First-principles data

Compound & Symmetry & Case & Functional & Remark & Result \\
\hline
Nb(110) whose terrace holds 3.3 Cl atoms per nm² & - & etch step *NbCl + *Cl → NbCl2(g) (the Nb is an adatom, and takes Cl from the terrace), 1.23 nm² supercell & transition-state theory on rev-vdW-DF2//r2SCAN+rVV10 & not checked against measurements; its electronic state is in doubt; the products lie above the transition state; the saddle may be that of another motion & log10 of the rate coefficient for barrier crossing in s⁻¹ at 25 °C 5.9; log10 of the rate coefficient for barrier crossing in s⁻¹ at 250 °C 8.9; log10 of the rate coefficient for barrier crossing in s⁻¹ at 600 °C 10.6 \\
wurtzite GaN in which Mg replaces 4.17% of the cations and O replaces 4.17% of the anions & - & fully relaxed, single Ga46Mg2N46O2 SQS, single domain & r2SCAN+rVV10 & not checked against measurements & stress-form piezoelectric constant (e33) 0.84 C/m²; stress-form piezoelectric constant (e31) -0.46 C/m²; stress-form piezoelectric constant (e15) -0.32 C/m²; e31,eff of a substrate-clamped thin film -0.67 C/m² \\
Mo(110)-(2×1)-O (θ = 1/2, 3-fold hollow sites) & - & F atom (bonded to Mo, and to 2 Mo of the surface; one of 2 alike) of intact adsorbed MoF6, 0.89 nm⁻² coverage & r2SCAN ΔSCF on r2SCAN+rVV10 geometries & its lab check passed, but had no case like this; partly dissociated, with a bond stretched by over 18%; at best metastable, as a reacted form is lower; a bond of the surface opens & binding energy E_b of the fluorine 1s level with respect to the Fermi energy after calibration to one experimental line 684.61 eV \\
gas-phase reaction RuCpCl(CO)2 → RuCp(CO)2 + Cl & - & - & a collision-limit estimate on PBE0-D3(BJ) & not checked against measurements & maximum possible log10 k∞ at 200 °C, k∞ in s⁻¹ -18.2; maximum possible log10 k∞ at 300 °C, k∞ in s⁻¹ -12.1; maximum possible log10 k∞ at 400 °C, k∞ in s⁻¹ -7.7 \\
B in place of one Ru atom in the top plane of the Ru(10-10) surface & - & - & r2SCAN+rVV10 on rescaled rev-vdW-DF2 geometries & the same calculation in rev-vdW-DF2 missed its lab check on pure metals & energy change on replacing one ruthenium atom with boron drawn from gaseous BH3 less 3/2 H2, the removed atom going to solid ruthenium -1.31 eV; segregation energy ΔE_seg referenced to a like site 4.6 Å beneath the surface (negative values favour this site) -2.36 eV \\
the gas-phase reaction Cr(CO)5(OH2) → Cr(CO)5 + H2O & - & - & a collision-limit estimate on r2SCAN-D4//PBE0-D3(BJ) & not checked against measurements; a structure keeps a stray imaginary mode & maximum possible log10 k∞ at 200 °C, k∞ in s⁻¹ 7.9; maximum possible log10 k∞ at 300 °C, k∞ in s⁻¹ 9.4; maximum possible log10 k∞ at 400 °C, k∞ in s⁻¹ 10.4 \\
amorphous In-Ga-Zn oxide (In:Ga:Zn = 2:1:1) & - & Zn atom (bonded to 4 O at 1.88 to 2.00 Å), defect-free, quenched sample 4 & HSE06 on r2SCAN geometries & such values missed their lab check; a learned potential made the glass & ⁶⁷Zn NMR quadrupolar coupling parameter C_Q 16.6 MHz \\
dissociation of adsorbed CHNH to adsorbed HCN and H on Sc/Si-terminated ScSi(010) (unit cell with c < a < b) & - & - & harmonic transition-state theory on rev-vdW-DF2 & this method missed its lab check on barriers & log10(k_f/s⁻¹) at 200 °C -0.8; log10(k_f/s⁻¹) at 300 °C 1.7; log10(k_f/s⁻¹) at 400 °C 3.4; log10 of the reverse rate constant in s⁻¹ at 300 °C, per site at unit coverages 0.6 \\
β-Si3N4(0001) slab terminated by 6.0 NH2 and 6.0 NH per square nanometer of surface & - & F atom (in F5H5HfN3W; bonded to W and Hf) of the adsorbed product of the step Hf-N-H* + WF6 → Hf-N-WF5* + HF (earlier: HfCl4 binds at N-H and loses Cl as HCl, then NH3 replaces the grafted group's Cl with NH2, releasing HCl (three times)), 0.67 nm⁻² coverage & r2SCAN ΔSCF on r2SCAN+rVV10 geometries & its lab check passed, but had no case like this; the product may have lower forms & F 1s BE (vs. E_vac of the adsorbate-free surface, one-point calibration to experiment) 688.87 eV \\
a 6-layer stack of WS2 in AbA BcB CaC AbA BcB CaC stacking & - & sites lettered from the bottom, anions in capitals & r2SCAN+rVV10 & - & unit-cell parameter frozen at the single-layer value 3.173 Å; electrostatic potential step Δφ across the slab (vacuum above minus below) -273.2 mV; 2D electric polarization along the upward surface normal -2.419 pC/m \\
SiO2 on Si0.75Ge0.25(001) strained to Si & - & Si dangling bond (backed by two Si and one Ge, a model of the Pb1 centre) near the interface, 1.0 Å into the Si0.75Ge0.25 from interface 1, total charge 0, reaction: Si• + H2 → Si-H + H & DFT-r2SCAN & one path at one site in one model; only H's modes are counted; the same calculation in HSE06 missed its lab check & zero-point energy correction to the forward activation energy, with hydrogen -0.129 eV; forward-barrier shift from zero-point motion with deuterium -0.091 eV; zero-point energy correction to the reverse barrier for hydrogen 0.009 eV; zero-point energy correction to the reverse barrier for deuterium 0.006 eV; change in reaction energy due to zero-point energy, for hydrogen -0.138 eV; ΔZPE of reaction for D -0.098 eV \\
α-alumina & R-3c, no. 167 & F_O-Zn_Al associate, charge 0, atom: F with 3 Al at 1.89 to 2.15 Å and 1 Zn at 2.36 Å, part of the defect & r2SCAN ΔSCF & such values missed their lab check, which had only other elements & F 1s core-level binding energy shift relative to substitutional F on the O site in charge state +1 -0.75 eV; F 1s initial-state CLS vs. F_O (q = +1) -0.77 eV; final-state relaxation contribution to the F 1s BE shift (reference: F on the O sublattice at charge +1) 0.02 eV \\
amorphous InGaZnO4 of low density (4.75 g/cm³) & - & Zn atom (neighbours O at 1.89, 2.02 and 2.11 Å; H at 1.75 Å; nearest metal Ga at 2.82 Å; 1.71 Å from the defect) at an O vacancy holding one H (charge 0; as H on metal; the missing O was bonded to 1 In, 1 Ga and 1 Zn; nearest metals Zn at 1.7 Å, Ga at 1.9 Å, In at 2.8 Å, Ga at 3.2 Å and Zn at 3.7 Å) & LAK on r2SCAN geometries & a learned potential made the glass; it may ionize in a larger cell; this form is never the stable one in HSE06 & site-projected s spin magnetisation (PAW sphere) 0.014 electrons; atomic p spin population (PAW sphere) 0.013 electrons; spin-up minus spin-down d occupation in the atom's PAW sphere 0.006 electrons \\
(-111)-oriented monoclinic HfO2 after surface hydroxylation (2.3 × 10¹⁴ terminal and 2.3 × 10¹⁴ bridging OH groups/cm²) & - & surface Hf atom (bonded to 6 O, and to N of the adsorbate; 1.8 Å below the adsorbate-free surface's top heavy atom; one of 2 alike) beside the adsorbed product of the step O-Hf(C5H5)(NMe2)2* + O3 → O-Hf(NMe2)2(C5H5O3)* (earlier: HfCp(NMe2)3 binds at O-H and loses NMe2 as HNMe2), 0.76 nm⁻² coverage & r2SCAN ΔSCF on r2SCAN+rVV10 geometries & its lab check passed, but had no case like this; its calibration, in a metal, may not carry over; the product may have lower forms; less sure for a transition metal in a compound & Hf 4f7/2 BE (vs. E_vac of the adsorbate-free surface, one-point calibration to experiment) 21.30 eV \\
gaseous phenol & - & - & PBE0-D3(BJ)//ωB97X-D3(BJ) & - & VIE 8.49 eV; adiabatic ionisation energy 8.28 eV \\
water interstitial (H2O or 2 OH) in amorphous In-Ga-Zn oxide of atomic ratio In:Ga:Zn = 2:1:3 & - & at a site beside a void where it rests at charge 0 as two hydroxyls, with O bonded to Zn at 1.97 Å, Zn at 2.08 Å, In at 2.26 Å, and O bonded to Ga at 1.84 Å, Zn at 2.04 Å & DD-PBE0 & a learned potential made the glass; not checked against measurements, and a related check on crystals missed; one site in one model & energy change on splitting the molecule into two hydroxyl groups -0.26 eV \\